Simulation summary

r2SCAN predicts that the (100) face of aragonite-type CO₃Sr has a surface energy of 0.59 J/m2.

r2SCAN predicts that the (301̄) face of AlCs₄GaSb₂Te₂ in #5 has a surface energy of 0.14 J/m2.

r2SCAN predicts that the (101̄0) face of B₃Ir₂ in #194 has a surface energy of 1.48 J/m2.

r2SCAN+rVV10 predicts that the (100) face of Pd₂Pt in #12 has a surface energy of 1.98 J/m2.

r2SCAN gives the (010) surface of YAl3O6 in C2/m a surface energy of 1.48 J/m2.

r2SCAN+rVV10 gives the (10-10) surface of Cu2ZnGaSi2P3S3 in P31 (remark: may be polar) a surface energy of 0.94 J/m2.

r2SCAN gives the (011̄1) face of N₄TiZr₃ in #164 a surface energy of 2.13 J/m2.

r2SCAN predicts that the (110) surface of Dy2RhAg in Fm-3m has a surface energy of 1.11 J/m2.

r2SCAN gives the (101̄1) face of Al₂O₄Pt₅ in #160 a surface energy of 1.62 J/m2.

r2SCAN+U predicts that the (021) face of BiFeO₃ in #9 has a surface energy of 0.82 J/m2.

r2SCAN gives the (110) face of Mg₃O₈V₂ in #64 a surface energy of 1.03 J/m2.

r2SCAN predicts that the (111) face of Cd₂MgSb₄Zn in #7 has a surface energy of 0.45 J/m2.

r2SCAN predicts that the (011) surface of LuTiTaO6 in Pnc2 has a surface energy of 1.31 J/m2.

r2SCAN predicts that the (130) face of KLi₃Lu₄O₁₆Si₄ in #1 has a surface energy of 1.16 J/m2.

PBEsol gives the (21̄1̄1) face of Hf₃O in #162 a surface energy of 1.90 J/m2.

r2SCAN+rVV10 gives the (350) surface of CsNaPdP2 in Cmcm a surface energy of 0.42 J/m2.

r2SCAN predicts that the (103) surface of Lu3As2Se in Immm has a surface energy of 0.74 J/m2.

r2SCAN gives the (001) face of BGd₆Si₃ in #38 a surface energy of 1.12 J/m2.

r2SCAN gives the (102) surface of MgHgCd2S4 in I-42m a surface energy of 0.46 J/m2.

r2SCAN gives the (102) face of AgAs₄GaSi₂ in #82 a surface energy of 0.62 J/m2.

PBEsol gives the (010) face of AsBi₂Cs₃O₁₂V₂ in #15 a surface energy of 0.27 J/m2.

r2SCAN+rVV10 predicts that the (11-20) surface of SeO2 in P63/m has a surface energy of 0.34 J/m2.

r2SCAN gives the (112̄2) face of AlB2-type B₂V a surface energy of 2.38 J/m2.

r2SCAN gives the (31-2) surface of Cs2Bi2V2WO12 in C2/c a surface energy of 0.34 J/m2.

r2SCAN+U predicts that the (101) face of BiNa₂Ni₂O₁₂V₃ in #142 (remark: may be polar) has a surface energy of 1.01 J/m2.

r2SCAN+rVV10 gives the (110) face of F₄H₂KMg₂Na in #71 a surface energy of 0.77 J/m2.

r2SCAN predicts that the (111) surface of Ag3In8Ga in C2 has a surface energy of 0.58 J/m2.

r2SCAN+rVV10 predicts that the (001) face of Ge₂K₂Se₃ in #12 (remark: may be polar) has a surface energy of 0.46 J/m2.

r2SCAN gives the (102) surface of AgCdAuGeTe4 in I-4 a surface energy of 0.24 J/m2.

r2SCAN+rVV10 predicts that the (201) surface of PH4Br in P4/nmm has a surface energy of 0.35 J/m2.

r2SCAN predicts that the (201̄) face of Nb₄Ni₂₈Ta₅ in #12 (spin-restricted) has a surface energy of 2.90 J/m2.

r2SCAN+rVV10 gives the (110) face of NbV₂ in #227 a surface energy of 3.02 J/m2.